Calculated properties

Formula  Case  Functional  Remark  Energy per atom relative to the bulk metal [eV]  Binding energy per atom against free atoms (positive if bound) [eV]
Ti 4-mer on Si(111) with a complete CH3 termination of one CH3 on every top Si atom  most stable configuration found, no reaction with the surface  rev-vdW-DF2  the same calculation in r2SCAN+rVV10 missed its lab check; a much lower form may have been missed; rests on an intact structure that is metastable against reacting with the surface; the flat form may be barely stable, or a saddle  2.78  2.61
3-atom Ti cluster on the bare m-HfO2(-111) surface  most stable configuration found, no reaction with the surface  DFT-PBEsol  the same calculation in r2SCAN+rVV10 missed its lab check  1.49  4.34